{"formula": "O adatom on the Al-terminated NiAl(100) surface", "case": "3 O* per cell, areal density 4.5 nm⁻², weakest-binding O at its minimum-energy site, other O* staying adsorbed", "xc": "rev-vdW-DF2", "remark": "the layer reconstructs the surface, and other reconstructions may be lower", "maximum displacement of a substrate atom due to all O atoms in the supercell [angstrom]": 1.54, "total host strain energy E_strain from all O atoms in the cell [eV]": 1.61}
{"formula": "Si-terminated PtSi(011) with subsurface interstitial O", "case": "cell convention b < a < c, O, 1.3 nm⁻², most stable site located 2.37–4.73 Å under the surface", "xc": "rev-vdW-DF2", "maximum host-atom displacement [angstrom]": 0.87, "energy penalty for host lattice deformation [eV]": 2.03}